the reaction PtCl2(CO)2* → PtCl2(CO)* + CO* on Si-terminated PtSi(011) (axes b < a < c) precovered with 5.7 Cl per nm², 1.58 nm² cell / harmonic transition-state theory on RPBE//rev-vdW-DF2 (remark: the saddle has no imaginary mode on a rigid slab; the surface itself rearranges; the layer rearranges into a higher form than its reference, and a lower one may exist; may be too fast, as any rise to the separated fragments isn't counted; the reactant is unbound in this method, so this means little) / base-10 logarithm of the forward reaction rate constant in s⁻¹ at 200 °C -21.3 / base-10 logarithm of the forward reaction rate constant in s⁻¹ at 300 °C -15.5 / base-10 logarithm of the forward reaction rate constant in s⁻¹ at 400 °C -11.5
reaction Ir(C2H4)2(Cp)* → Ir(C2H4)2* + (Cp)* on Ir(111) precovered with 1.2 (Cp) per nm², simulation cell of 1.61 nm² in the surface plane / harmonic transition-state theory on r²SCAN+rVV10//rev-vdW-DF2 (remark: the same calculation in rev-vdW-DF2 missed its lab check on clean surfaces' barriers; DFT didn't follow the whole path; may be too fast, as any rise to the separated fragments isn't counted) / base-10 logarithm of the forward reaction rate constant in s⁻¹ at 200 °C 3.8 / base-10 logarithm of the forward reaction rate constant in s⁻¹ at 300 °C 5.2 / base-10 logarithm of the forward reaction rate constant in s⁻¹ at 400 °C 6.2
the reaction AlH(CH3)2* → AlH(CH3)* + CH3* on Al/Ni-terminated NiAl(110) precovered with 7.5 CH3 per nm², 0.94 nm² cell / harmonic transition-state theory on RPBE//rev-vdW-DF2 (remark: the layer rearranges into a lower form than its reference; an adsorbed state may be short-lived; the barrier may be far too high, as the path may not begin at the reactant's lowest pose; counts from the reactant's rearranged layer; the top may be too high, as its layer is in a higher form than the reactant's; the reactant is unbound in this method, so this means little) / base-10 logarithm of the forward reaction rate constant in s⁻¹ at 200 °C 4.1 / base-10 logarithm of the forward reaction rate constant in s⁻¹ at 300 °C 5.6 / base-10 logarithm of the forward reaction rate constant in s⁻¹ at 400 °C 6.7
conversion of adsorbed CHC(O)CHC(O)O and adsorbed oxygen into adsorbed CC(O)CHC(O)O and adsorbed OH on Rh(100) / harmonic transition-state theory on RPBE//rev-vdW-DF2 / log10(k$_f$/s⁻¹) at 200 °C, per site at unit coverages 2.1 / log10(k$_f$/s⁻¹) at 300 °C, per site at unit coverages 4.0 / log10(k$_f$/s⁻¹) at 400 °C, per site at unit coverages 5.3 / log10 of the reverse rate constant in s⁻¹ at 300 °C, per site at unit coverages 0.1
reaction Al(N(CH3)2)2(Cp)* → Al(N(CH3)2)2* + (Cp)* on Al/Cu-terminated θ-CuAl2(101) / harmonic transition-state theory on optB88-vdW//rev-vdW-DF2 (remark: the same calculation in rev-vdW-DF2 missed its lab check on barriers; the surface itself rearranges; the saddle has no imaginary mode on a rigid slab) / base-10 logarithm of the forward reaction rate constant in s⁻¹ at 200 °C 9.6 / base-10 logarithm of the forward reaction rate constant in s⁻¹ at 300 °C 10.2 / base-10 logarithm of the forward reaction rate constant in s⁻¹ at 400 °C 10.7
reaction Ru(CH3)Cp(CO)2* → Ru(CH3)Cp(CO)* + CO* on Ru(0001) precovered with 7.5 NH per nm², simulation cell of 1.59 nm² in the surface plane / harmonic transition-state theory on rev-vdW-DF2 (remark: this method missed its lab check on clean surfaces' barriers; the layer has a lower arrangement that the search missed; may be too fast, as any rise to the separated fragments isn't counted) / base-10 logarithm of the forward reaction rate constant in s⁻¹ at 200 °C 10.4 / base-10 logarithm of the forward reaction rate constant in s⁻¹ at 300 °C 10.8 / base-10 logarithm of the forward reaction rate constant in s⁻¹ at 400 °C 11.1 / log₁₀ of the reaction probability per gas-surface collision at 300 °C, without blocking by the layer 0.0
CH$_3$OH(ads) → CH$_3$(ads) + OH(ads) on EtCp-precovered Mo(110) (2.3 (EtCp) per nm²), simulation cell of 1.75 nm² in the surface plane / harmonic transition-state theory on rev-vdW-DF2 (remark: this method missed its lab check on clean surfaces' barriers) / base-10 logarithm of the forward reaction rate constant in s⁻¹ at 200 °C 1.4 / base-10 logarithm of the forward reaction rate constant in s⁻¹ at 300 °C 3.3 / base-10 logarithm of the forward reaction rate constant in s⁻¹ at 400 °C 4.7 / log10 of the reverse rate constant in s⁻¹ at 300 °C, per site at unit coverages -13.0 / log₁₀ of the reaction probability per gas-surface collision at 300 °C, without blocking by the layer -8.6
the reaction cyclo[CH(SiH3)CHCHCHCH]* → (Cp)* + SiH3* on Mo/Si-terminated tetragonal MoSi2(110) / harmonic transition-state theory on optB88-vdW//rev-vdW-DF2 (remark: the same calculation in rev-vdW-DF2 missed its lab check on barriers; the barrier may be far too high, as the path may not begin at the reactant's lowest pose) / base-10 logarithm of the forward reaction rate constant in s⁻¹ at 200 °C 1.9 / base-10 logarithm of the forward reaction rate constant in s⁻¹ at 300 °C 4.0 / base-10 logarithm of the forward reaction rate constant in s⁻¹ at 400 °C 5.4 / log10 of the reverse rate constant in s⁻¹ at 300 °C, per site at unit coverages 5.8 / log10 of the reaction probability per incident gas molecule at 300 °C 0.0
reaction Co(EtCp)2* → Co(cyclo[C(CHCH3)CHCHCHCH])(EtCp)* + H* on Si-terminated CoSi2(111) precovered with 6.1 Co per nm², simulation cell of 1.49 nm² in the surface plane / harmonic transition-state theory on r²SCAN+rVV10//rev-vdW-DF2 (remark: the same calculation in rev-vdW-DF2 missed its lab check on clean surfaces' barriers; may include the slab's own magnetism; may be too fast, as any rise to the separated fragments isn't counted) / base-10 logarithm of the forward reaction rate constant in s⁻¹ at 200 °C 9.0 / base-10 logarithm of the forward reaction rate constant in s⁻¹ at 300 °C 9.7 / base-10 logarithm of the forward reaction rate constant in s⁻¹ at 400 °C 10.2 / log10 of the reaction probability per incident gas molecule at 300 °C 0.0
reaction RuCl₄* + H* → RuCl₃* + HCl* on Al-terminated RuAl(100) precovered with 16.7 H per nm², slab area 1.07 × 10⁻¹⁴ cm² per cell / harmonic transition-state theory on r²SCAN+rVV10//rev-vdW-DF2 (remark: the same calculation in rev-vdW-DF2 missed its lab check on clean surfaces' barriers; the layer rearranges into a higher form than its reference, and a lower one may exist; it may split as it lands; the barrier may be too high, as the path starts above the reactants' lowest state; only an estimate, as no saddle converged; may be too fast, as any rise to the separated fragments isn't counted; further bonds break past the saddle) / log10(k$_f$/s⁻¹) at 200 °C, per site at unit coverages -36.1 / log10(k$_f$/s⁻¹) at 300 °C, per site at unit coverages -27.5 / log10(k$_f$/s⁻¹) at 400 °C, per site at unit coverages -21.5
reaction Ni(iPr-dad)2* → Ni(CH3CH(CH3)NCHCHNC(CH3)CH3)(iPr-dad)* + H* on Ni/Si-terminated NiSi(111) precovered with 3.9 CH3 per nm², 1.54 nm² cell, iPr-dad: 1,4-diisopropyl-1,4-diazabutadiene / harmonic transition-state theory on optB88-vdW//rev-vdW-DF2 (remark: the same calculation in rev-vdW-DF2 missed its lab check on clean surfaces' barriers; may be too fast, as any rise to the separated fragments isn't counted) / base-10 logarithm of the forward reaction rate constant in s⁻¹ at 200 °C 5.6 / base-10 logarithm of the forward reaction rate constant in s⁻¹ at 300 °C 6.6 / base-10 logarithm of the forward reaction rate constant in s⁻¹ at 400 °C 7.4
reaction Ta(CH3OH)N* → TaN* + CH3OH* on N-terminated ε-TaN(10-11) / harmonic transition-state theory on rev-vdW-DF2 (remark: this method missed its lab check on barriers) / base-10 logarithm of the forward reaction rate constant in s⁻¹ at 200 °C 2.6 / base-10 logarithm of the forward reaction rate constant in s⁻¹ at 300 °C 4.4 / base-10 logarithm of the forward reaction rate constant in s⁻¹ at 400 °C 5.6 / log10 of the reverse rate constant in s⁻¹ at 300 °C, per site at unit coverages 3.7